First-principles data

HSE06 run on single water molecule incorporated molecularly or as two hydroxyl groups in amorphous InGaZnO4 with a low density of 5.24 g cm⁻³, at a site beside a void where it rests at charge 0 as two hydroxyls, with O bonded to Ga at 1.89 Å, In at 2.20 Å, and O bonded to Zn at 2.11 Å, Zn at 2.12 Å, In at 2.28 Å (remark: a learned potential made the glass; not checked against measurements, and a related check on crystals missed; one site in one model; includes a lasting rearrangement of the glass) finished: energy of two hydroxyls relative to the intact molecule = -0.18 eV